First-principles data

We ran TASK on r2SCAN geometries on Fd-3m diamond doped to a level of 5.5×10²¹/cm³ by replacing 3.12% of its C with Sn (regularly spaced neutral dopants, constrained to the pristine r2SCAN cell, no SO coupling) (remark: not checked against measurements) and found that its mean energy of the Sn p level in the valence band (above the valence band edge) is -1.58 eV, its bottom of the Sn p level in the valence band (above the valence band edge) is -1.95 eV, its top of the Sn p level in the valence band (above the valence band edge) is -1.11 eV, its filling of the Sn p level in the valence band is 100 % and its share on Sn of the Sn p level in the valence band is 28 %.